Simulation summary

crystal  symmetry  case  theory  result
C12H12Br2N2Zn  P-1  (01-2) surface plane, Br termination above H  r2SCAN+rVV10  perpendicular relaxation of the outermost bromine atoms away from the slab's central plane 0.00 Å
MgS2O7  P-1  (010) surface, ending in half a plane of Mg over O  r2SCAN  perpendicular relaxation of the outermost magnesium atoms away from the slab's central plane -1.91 Å
Ti6Ga2O  Fm-3m  (111) surface plane, half a plane of O termination above Ti3Ga  r2SCAN  perpendicular relaxation of the outermost oxygen atoms away from the slab's central plane -0.24 Å
Cs3In2Br9  P63/mmc  (0001) surface plane, Cs termination above 3 Br  r2SCAN+rVV10  perpendicular relaxation of the outermost cesium atoms away from the slab's central plane -0.26 Å